Computed values

Mg3RhPd (Cmcm) was studied in r2SCAN, where its states at the Fermi level equals 0.26 per eV per atom.
Within r2SCAN, LaAgGaAl2 (Imm2) is found to have a states at the Fermi level of 0.27 per eV per atom.
Within r2SCAN, Sc6CoAg2 (Amm2) is found to have a states at the Fermi level of 0.96 per eV per atom.
ScNi4B (P6/mmm) was studied in r2SCAN, where its states at the Fermi level equals 0.42 per eV per atom.